According to B2GP-PLYP-D3(BJ)//ωB97X-D3(BJ), the gas-phase ion-pair formation e⁻ + CH2Ph → C7H6⁺ (SMILES [CH]c1ccccc1) + H⁻ + e⁻ (parent molecule: benzyl radical) (remark: not checked against measurements; spin-contaminated) has a thermochemical threshold at 0 K of 11.39 eV.

At the PBE0-D3(BJ)//ωB97X-D3(BJ) level, the gas-phase ion-pair formation e⁻ + Si(iPr)F3 → Si(iPr)F2⁺ + F⁻ + e⁻ (remark: not checked against measurements) shows a thermochemical threshold at 0 K of 10.98 eV.

At the PBE0-D3(BJ)//ωB97X-D3(BJ) level, the gas-phase dissociative ionization e⁻ + AlF3(py) → AlF2(py)⁺ + F + 2 e⁻ (py: pyridine) (remark: not checked against measurements) shows a thermochemical threshold at 0 K of 12.53 eV.

At the CCSD(T)//ωB97X-D3(BJ) level, the gas-phase ion-pair dissociation e⁻ + SiH2(OH)2 → SiH(OH)2⁺ + H⁻ + e⁻ (remark: not checked against measurements) shows a thermochemical threshold at 0 K of 10.15 eV.

According to B2GP-PLYP-D3(BJ)//ωB97X-D3(BJ), the gas-phase dissociative ionization e⁻ + Zn(OSiMe3)2 → Zn(OSiMe3)⁺ (rearranged) + OSiMe3 + 2 e⁻ (remark: not checked against measurements) has a thermochemical threshold at 0 K of 10.56 eV.

At the CCSD(T)//ωB97X-D3(BJ) level, dissociative ionization of gaseous W(CO)(NH3) to W(NH3)⁺ + CO + 2e⁻ by electron impact (remark: not checked against measurements) shows a thermochemical threshold at 0 K of 7.44 eV.

At the CCSD(T)//ωB97X-D3(BJ) level, the gas-phase ion-pair formation e⁻ + Ga(OEt)2 → Ga(OEt)⁺ + OEt⁻ + e⁻ (remark: not checked against measurements) shows a thermochemical threshold at 0 K of 8.95 eV.

At the r²SCAN-D4//ωB97X-D3(BJ) level, the gas-phase ion-pair formation e⁻ + CH2(SiCl3)2 → SiCl3CH2⁺ (rearranged) + SiCl3⁻ + e⁻ (parent molecule: bis(trichlorosilyl)methane) (remark: not checked against measurements) shows a thermochemical threshold at 0 K of 9.62 eV.

According to PBE0-D3(BJ)//ωB97X-D3(BJ), the gas-phase dissociative ionization e⁻ + InH2(OiPr) → InH(OiPr)⁺ + H + 2 e⁻ (remark: not checked against measurements) has a thermochemical threshold at 0 K of 9.51 eV.

According to PBE0-D3(BJ)//ωB97X-D3(BJ), the gas-phase ion-pair formation e⁻ + W(CO)5(CNMe) → W(CO)5⁺ + CNMe⁻ (as loosely held pieces) + e⁻ (CNMe: methyl isocyanide) (remark: not checked against measurements) has a thermochemical threshold at 0 K of 10.94 eV.

At the PBE0-D3(BJ)//ωB97X-D3(BJ) level, the gas-phase ion-pair formation e⁻ + BuPO3H2 → CH2CH2P(O)(OH)2⁻ (rearranged) + C2H5⁺ + e⁻ (parent molecule: butylphosphonic acid) (remark: not checked against measurements) shows a thermochemical threshold at 0 K of 8.49 eV.

At the CCSD(T)//ωB97X-D3(BJ) level, the gas-phase dissociative ionization e⁻ + SnOBr → SnO⁺ + Br + 2 e⁻ (remark: not checked against measurements) shows a thermochemical threshold at 0 K of 10.92 eV.

At the ωB97M-V//ωB97X-D3(BJ) level, the gas-phase dissociative electron attachment e⁻ + MoO2Cl(OEt) → MoO2Cl⁻ + OEt (remark: not checked against measurements; unsure, as CCSD(T) disagrees; a ground state's spin is unsure; a structure keeps a stray imaginary mode) shows a thermochemical threshold at 0 K of 1.49 eV.

According to PBE0-D3(BJ)//ωB97X-D3(BJ), the gas-phase dissociative ionization e⁻ + RhMeF → RhMe + F⁺ + 2 e⁻ (remark: not checked against measurements; a ground state's spin is unsure) has a thermochemical threshold at 0 K of 21.15 eV.

According to ωB97M-V//ωB97X-D3(BJ), the gas-phase ion-pair formation e⁻ + Zr(vinyl)Cl3 → Zr(vinyl)Cl2⁺ + Cl⁻ + e⁻ (remark: not checked against measurements) has a thermochemical threshold at 0 K of 8.35 eV.

According to CCSD(T)//ωB97X-D3(BJ), the gas-phase dissociative electron attachment e⁻ + As(OMe)3 → As(OMe)2 + OCH3⁻ (remark: not checked against measurements) has a thermochemical threshold at 0 K of 1.89 eV.